First-principles data

formula  symmetry  system  functional  E_surf [J m⁻²]
Cu1 Ir1 (11-20) surface  R-3m, No. 166  film 6.7 angstroms in thickness  PET-OMAD-S (machine-learned potential)  2.63